Task: estimate the PET-OMAD-S (machine-learned potential) result for Cs2CuInCl6 (cesium copper indium chloride) (Fm-3m, no. 225) (remark: without LO-TO splitting).
Answer: highest Γ-point phonon frequency 246 1/cm